Calculated properties

Ti (P63/mmc), free-standing 5.1 nm thick (0001) film, 22 atomic layers, 300 K, current along [11-20] / PBEsol on rescaled r2SCAN geometries (remark: not checked against measurements; functionals differ widely on its moments) / Sharvin conductance per unit width: 45.4 G₀/nm / Sharvin conductance per unit cross section G_Sh/A: 0.698 ×10¹⁵ S/m² / ballistic G/A as a fraction of the bulk value: 1.07 / conductivity relative to bulk at the same constant relaxation time: 0.939 / percentage of ballistic conductance from the spin channel that dominates transport: 50 %
InGaZnO4 quenched into the amorphous state at 270 K ps⁻¹, O atom (neighbours Ga at 1.83 Å (which has 3 O), In at 2.05 Å (4 O), In at 2.15 Å (6 O); 3.7 Å from the defect) at an O vacancy holding one H (charge 0; as H on metal; the missing O was bonded to 2 In and 1 Ga; nearest metals In at 2.0 Å, In at 2.1 Å, Ga at 2.2 Å, Ga at 3.4 Å and In at 3.5 Å) / r2SCAN meta-GGA (remark: not checked against measurements; a learned potential made the glass; the structure isn't a minimum in HSE06; this form is never the stable one in HSE06) / contact hyperfine parameter for O-17: -46.7 MHz / principal value of A(¹⁷O) with the smallest magnitude: -31.6 MHz / ¹⁷O hyperfine principal value (intermediate in magnitude): -32.0 MHz / principal ¹⁷O hyperfine coupling constant of largest magnitude: -76.5 MHz
clean Co(0001) single-crystal surface, ordered monolayer of the carboxylic acid C7H5F9O2 (R-COOH → RCOO* + ½ H2, R = 1H,1H,2H,2H-perfluorohexyl), 2.72 molecules per nm², 1 per cell / r2SCAN+rVV10 on rev-vdW-DF2 geometries (remark: not checked against measurements; uncertain by about 0.2 μB) / m_spin(coated FM slab) − m_spin(uncoated FM slab): 0.7 μB per molecule
HCOO adsorbed on Ru(0001) already carrying 11.8 F adatoms per square nanometre, 1.02 nm² cell / RPBE//rev-vdW-DF2 (remark: the same calculation in rev-vdW-DF2 missed its lab check on clean surfaces) / E_form (ref. H2O(g), CH4(g), H2(g)): 3.13 eV / change in adsorbate binding energy from the clean surface (positive = weakened, negative = strengthened): 1.56 eV
perovskite-type BaTiO3, (001) film clamped to the lattice of LaNiO3, space group P4mm, pseudocubic axes a ≤ b, single domain at 0 K and fixed strain / r2SCAN+rVV10 with PBEsol's Born charges and ε∞ (remark: this method missed its lab check; the cell is polar, so this may be a frozen ferroelectric's response) / mean static relative permittivity: 33.7 / static k value in the film thickness direction: 16.1 / static dielectric constant ε_0 in the a direction: 42.5 / static permittivity ε_b: 42.5 / c-axis static κ: 16.1
bare GaN(10-10), surface Ga atom (bonded to 3 N, and to I of the adsorbate; 0.2 Å below the adsorbate-free surface's top heavy atom; one of 2 alike) beside intact adsorbed SiH2I2, coverage 1.01 per nm² / PBEsol ΔSCF on r2SCAN+rVV10 geometries (remark: its lab check passed, but had no case like this; at best metastable, as a reacted form is lower) / ΔE_B(Ga 2p3/2) relative to the substrate line: 0.49 eV
H–Ge(111) (one Ge–H bond per top-layer atom), C atom (in C6H18HfN3; bonded to 3 H and N; one of 6 alike) of the adsorbed product of the step Ge-H* + Hf(NMe2)4 → Ge-Hf(NMe2)3* + HNMe2, coverage 0.80 per nm² / r2SCAN on r2SCAN+rVV10 geometries (remark: the product may have lower forms) / ground-state QTAIM charge of C: 0.36 e / Bader charge on core-ionised C, counting the hole's positive charge: -0.73 e / gain in QTAIM electron population of the adsorbate due to the core hole (exaggerates the charge transfer): 0.16 / range of initial-state C 1s core-level shifts among like atoms (max − min): 0.15 eV
amorphous In-Ga oxide (In:Ga = 1:5), O atom (bonded to 3 Ga at 1.83 to 1.90 Å), defect-free, quenched sample 7 / r2SCAN meta-GGA (remark: such values missed their lab check; a learned potential made the glass) / ¹⁷O quadrupolar coupling constant C_Q: 5.20 MHz / quadrupolar asymmetry: 0.49
ordered Hf0.5Zr0.5O2 (Cmmm), Sr on the Hf site, with the pure elements as reservoirs / r2SCAN with HSE06 band edges (remark: not checked against measurements) / formation energy (E_F = E_g/2): 4.41 eV / stable charge state q at midgap E_F: -2 e
low-cristobalite SiO2(101) carrying 4.9 single (Q³) SiOH groups per 100 Å², reaction O-SiHCl2* + N2O → O-SiCl2(OH)* + N2 (oxidant's insertion; following O-H* + SiHCl3 → O-SiHCl2* + HCl; the grafted Si is bonded to one O of the surface), 1.63 nm² cell / HSE06-D3(BJ)//r2SCAN+rVV10 with a CCSD(T) cluster correction (remark: not checked against measurements) / reactant adsorption energy (negative if bound): -0.26 eV / reaction energy from separated reactants to separated products: -4.43 eV / E(adsorbed products before desorption) − E(separated reactants): -4.55 eV / desorption energy of the gas-phase product: 0.12 eV
alpha-Al2O3 (R-3c), interstitial Pt, net spin 1 μB at charge +1 and 0 μB at charge 0 / DD-r2SCAN (remark: such values missed their lab check) / energy released on relaxing charge state +1 from the equilibrium geometry of charge state 0 to its own: 2.06 eV / energy released on relaxing charge state 0 from the equilibrium geometry of charge state +1 to its own: 2.15 eV
hafnon (hafnium orthosilicate), Si on the Hf site paired with an O vacancy defect, charge +1, spin 1/2, about Cs symmetry, nucleus: O with 1 Si at 1.63 Å and 2 Hf at 2.20 to 2.23 Å, 1.63 Å from the atom with the most spin / HSE06 hybrid DFT (remark: this charge is never the stable one) / principal component of A(¹⁷O) with the smallest absolute value: -52.0 MHz / intermediate-magnitude principal value of the ¹⁷O hyperfine tensor: -53.6 MHz / ¹⁷O principal hyperfine coupling constant (largest in magnitude): -96.7 MHz / core-polarization contribution to the ¹⁷O isotropic hyperfine coupling constant: 10.4 MHz
otherwise bare GaAs(001)-c(4×4)α surface, reaction H2(g) + Cl* → H* + HCl(g) (exchange with a surface group; the molecule's H atom bonds to the surface group's Cl atom, and the rest of the molecule stays on the surface) at a surface Ga atom, a neighbouring As bears H, the dimer is the middle one of its block, 1.28 nm² cell / transition-state theory on rev-vdW-DF2//r2SCAN+rVV10 (remark: not checked against measurements) / log10 r (r in s⁻¹ per free site), from the gas phase at 1 Torr and 400 °C: -6.1 / log10 r (r in s⁻¹ per free site), from the gas phase at 1 Torr and 550 °C: -4.2 / log10 r (r in s⁻¹ per free site), from the gas phase at 1 Torr and 700 °C: -2.8
interstitial hydrogen in amorphous indium tungsten oxide (In:W = 14:1), Fermi level at the conduction band minimum, against ½H2 / HISS (remark: a learned potential made the glass; the activation energy is too high, to judge by measurements on In-Ga-Zn oxides) / std. dev. over samples of the combined lowest formation energy and long-range migration barrier, charge +1: 0.12 eV
monoclinic hafnium dioxide, C on the O site paired with Ti on the Hf site, charge +2, on the O site with 3 Hf at 2.04 to 2.14 Å / r2SCAN meta-GGA (remark: such values missed their lab check) / O 1s binding energy shift relative to defect-free bulk in the initial-state approximation (single atom 1.7 Å from the defect centre): 1.92 eV / O 1s binding energy shift relative to defect-free bulk in the initial-state approximation (single atom 1.8 Å from the defect centre): 1.96 eV / O 1s binding energy shift relative to defect-free bulk in the initial-state approximation (single atom 2.3 Å from the defect centre): 0.80 eV / O 1s binding energy shift relative to defect-free bulk in the initial-state approximation (single atom 2.6 Å from the defect centre): 0.62 eV / O 1s binding energy shift relative to defect-free bulk in the initial-state approximation (single atom 2.9 Å from the defect centre): 0.58 eV / O 1s binding energy shift relative to defect-free bulk in the initial-state approximation (single atom 3.1 Å from the defect centre): 0.39 eV
HCHO on Al/Cu-terminated θ-CuAl2(101) / detailed balance with unit sticking on RPBE//rev-vdW-DF2 (remark: the same calculation in rev-vdW-DF2 missed its lab check on binding energies) / lg(k_des/s⁻¹) at T = 200 °C: 8.5 / lg(k_des/s⁻¹) at T = 300 °C: 10.0 / lg(k_des/s⁻¹) at T = 400 °C: 11.0
gaseous Ti(tBu)(OMe)3, name: (tert-butyl)trimethoxotitanium / ωB97X-D3(BJ) / Ti–C distance (center to ligand): 2.075 Å / Ti–O distance (center to ligand): 1.792 Å / ∠C–Ti–O: 104 ° / θ_O-Ti-O: 114 °
β-Si3N4(0001) with 6.0 NH2 and 6.0 NH per nm², etch step (*N)2(*NH)TiF + HF(g) + H2O(g) → (*N)2TiF2···*NH2 + H2O(g) (HF adding across the Ti-N back bond (to *NH), with H2O as the proton's relay; Ti in place of the reacting Si atom), 1.50 nm² cell / transition-state theory on RPBE//r2SCAN+rVV10 (remark: r2SCAN+rVV10 missed its lab check on barriers; a lower path may exist) / decadic logarithm of the barrier-crossing rate constant in s⁻¹ from the adsorbed state at 25 °C: -7.1 / decadic logarithm of the barrier-crossing rate constant in s⁻¹ from the adsorbed state at 250 °C: 1.5 / decadic logarithm of the barrier-crossing rate constant in s⁻¹ from the adsorbed state at 600 °C: 6.2
TiAlN2 (I41/amd), Nb on the Ti site, an ordered alloy / r2SCAN meta-GGA (remark: not checked against measurements) / solution energy of Nb relative to bulk Nb and bulk Ti: 1.79 eV
Co_Mo+O_S complex, two substituents on neighbouring sites, in isolated free-standing monolayer 2H-MoS2 / r2SCAN+rVV10 + spin-orbit coupling (remark: such values missed their lab check) / (+1/0) defect level above the top of the valence band: 0.24 eV / (+1/0) defect level below the bottom of the conduction band: 1.48 eV / charge-state transition energy E(+1/0) on the absolute vacuum scale: -5.88 eV / (0/-1) defect level above the top of the valence band: 1.27 eV / (0/-1) defect level below the bottom of the conduction band: 0.46 eV / charge-state transition energy E(0/-1) on the absolute vacuum scale: -4.85 eV
reaction Co(Me-amd)2* → Co(CH3NC(CH2)NCH3)(Me-amd)* + H* on Si-terminated CoSi2(111) precovered with 6.1 Co per nm², 1.49 nm² cell, Me-amd: N,N'-dimethylacetamidinate / RPBE//rev-vdW-DF2 (remark: the program warned about an electronic state) / reaction barrier measured from the adsorbed reactant: 0.73 eV / apparent activation energy relative to the gas-phase reactant: -0.49 eV
clean Ag(111) single-crystal surface, ordered monolayer of the sulfonic acid C4H10O3S (R-SO3H → RSO3* + ½ H2, R = butyl), 3.47 molecules per nm², 1 per cell / rev-vdW-DF2 / no. of gauche bonds in tails: 0 per cell / mean molecule–substrate bond count: 3 per molecule / average length of the bonds between the molecule's oxygen and surface silver: 2.34 Å
monoclinic zirconium oxide, Fe on the Zr site, net spin 4 μB at charge 0 and 5 μB at charge -1 / HSE06 hybrid DFT (remark: the spin is unsure; such barriers missed their lab check, and real ones can be far lower) / ΔE_b for electron capture, q = 0 (classical, from potential energy curves along the configuration coordinate): 1.67 eV
Mo (Im-3m), Bi on Mo's site / r2SCAN meta-GGA / QTAIM atomic charge q(Bi): -0.38 e / atomic magnetic moment of bismuth: 0 Bohr magnetons / Ω_rel: 6.8 Å³ / shortest bismuth-molybdenum distance: 2.82 Å
GaP (gallium(III) phosphide) (F-43m), gallium recoil atom, bonded to 4 P, 144-atom cell at 0 K, kicked about 3° off [111], 3° from pointing at a bonded neighbour, on a line that passes 0.1 Å from the P atom 2.4 Å ahead / r2SCAN molecular dynamics / maximum PKA displacement at a recoil energy of 6.91 eV: 1.46 Å / maximum PKA displacement at a recoil energy of 8.29 eV: 1.65 Å / maximum PKA displacement at a recoil energy of 9.95 eV: 1.28 Å / maximum PKA displacement at a recoil energy of 11.9 eV: 1.53 Å / maximum PKA displacement at a recoil energy of 13.1 eV: 1.85 Å / maximum PKA displacement at a recoil energy of 14.3 eV: 2.04 Å
polar Pca2₁ phase of Hf0.5Zr0.5O2 with 3.12 cat.% Ba and 3.12 cat.% W, stress-free, one quasi-random Hf15Zr15BaWO64 cell, uniform polarization reversal with oxygen crossing the cation planes, through Pbcm / HSE06 on r2SCAN+rVV10 geometries / calculated E_gap (at the transition state): 3.61 eV
Bi_4 cluster on the clean wurtzite ZnO(10-10) surface, lowest form found, unreacted with the surface / DFT (PBEsol) (remark: the same calculation in r2SCAN+rVV10 missed its lab check) / per-atom dissociation energy of the supported cluster into isolated adatoms: 1.12 eV / energy required to detach a single atom from the cluster onto the bare surface as an isolated adatom: 1.73 eV / E_b = (E_slab + n E_atom − E_cluster/slab)/n: 2.77 eV / fragmentation energy, N → 2 + 2 atoms, both fragments adsorbed: 1.11 eV
solid C12H24B2O4 (SMILES CC1(C)OB(B2OC(C)(C)C(C)(C)O2)OC1(C)C), molecular crystal, space group P21/c, 2 formula units per primitive cell, an ordered model of a disordered crystal / rev-vdW-DF2 (remark: this method missed its lab check on differences between like compounds) / zero-point energy change on sublimation: -1.8 kJ/mol
amorphous SiBCN containing 8 atomic percent hydrogen (modeled as Si28B24N54C8H10), reaction Si-C + CH3OH → Si-OCH3 + H-C of one molecule with one Si-C bond, at one 1.81 Å bond picked as typical, with the attacked Si bonded to 2 N and 2 C, and the leaving C to 2 B and 2 Si at angles of 81°, 104° and 132° to the bond / r2SCAN+rVV10 (remark: this method missed its lab check on reaction energies; the glass is a bond-switching model; other bonds change too; this glass's gap and easiest reactions may be those of defects; the attacked bond doesn't fully break) / G(products) − G(reactants) at 25 °C with each gas at 1 bar: 2.57 eV / G(products) − G(reactants) at 400 °C with each gas at 1 bar: 3.28 eV / G(products) − G(reactants) at 900 °C with each gas at 1 bar: 4.18 eV
Hf0.5Zr0.5O2 (polar orthorhombic Pca2₁) doped with Be on 3.12% of the cation sublattice and charge-balanced by vacancies on 1.56% of O sites, clamped to the polar phase's (001) plane at -2% biaxial strain, in its own lowest orientation, one quasi-random Zr16Hf15BeO63 cell / DFT (PBEsol) (remark: not checked against measurements) / shortest pseudocubic lattice parameter: 4.932 Å / middle pseudocubic lattice parameter: 5.132 Å / maximum pseudocubic lattice parameter: 5.261 Å
Ti(C6H6)2* splitting into Ti(C6H6)* and C6H6* on the (111) facet of C54-TiSi2, Si-terminated, with 7.7 CH3 per nm² preadsorbed, 1.82 nm² cell / harmonic transition-state theory on optB88-vdW//rev-vdW-DF2 (remark: the same calculation in rev-vdW-DF2 missed its lab check on clean surfaces' barriers; the surface itself rearranges; may be too fast, as any rise to the separated fragments isn't counted) / log10 k_fwd (s⁻¹) at 200 °C: -6.7 / log10 k_fwd (s⁻¹) at 300 °C: -3.3 / log10 k_fwd (s⁻¹) at 400 °C: -0.9 / log10 γ (reaction probability per gas-phase collision with the surface, no blocking by the layer, 300 °C): -14.0
the aqueous cleavage of the Si-N bond of Si(OH)2F-NHSiH3 (a cluster model of silicon nitride) by H2F3⁻, 3 further explicit waters, etchant at 1 mol/L, associative path / ωB97M-V/SMD//B3LYP-D4 (remark: this method missed its lab check) / electronic energy of the reactant complex relative to the isolated reactants: -58.2 kJ/mol / ΔE_el(separated reactants → TS1, Si–F formation + H transfer): -25.8 kJ/mol / ΔE_elec of the intermediate (adduct) vs. separated reactants: -90.2 kJ/mol / E_el(TS2, Si–N cleavage) − E_el(separated reactants): -78.0 kJ/mol / product complex (PC) electronic energy relative to infinitely separated reactants: -110.2 kJ/mol